We ran r2SCAN on hexagonal Pb3Rb [P63/mmc] and found that its magnetic moment per atom is 0.00 μ_B/atom.

When paraelectric hexagonal GaO3Y is calculated with HSE06, the calculated min. direct gap is 4.68 eV.

We ran PBEsol, fully quasi-harmonic on orthorhombic K2O2 [Cmce] and found that its PBEsol orientation-averaged coefficient of linear thermal expansion α at room temperature in the full quasiharmonic approximation is 35.7 ppm/°C.

When tetragonal Be2Ir2U [I4/mmm] is calculated with r2SCAN, the energy advantage of parallel spin alignment over the best alternative arrangement is -24 meV per magnetic atom.